Calculated properties

Formula, Space group, Case, Functional, Remark, Isotropic hf interaction constant a of ⁶⁹Ga [MHz], Anisotropic part (A∥ − a_iso)/2 of the ⁶⁹Ga hyperfine interaction [MHz]
wurtzite gallium(III) nitride, "P63mc, #186", "defect pair of a substitutional Li impurity at the Ga site and a substitutional Fe impurity at the Ga site, charge +1, spin 3, about Cs symmetry, nucleus: Ga with 4 N at 1.93 to 1.96 Å, 3.2 Å from the atom with the most spin, mean of 2 alike, the higher in isotropic coupling's size of 2 such", DD-PBE0 on HSE06 geometries, may be spin-contaminated; the isotropic part lacks core polarization, 12.8, 1.57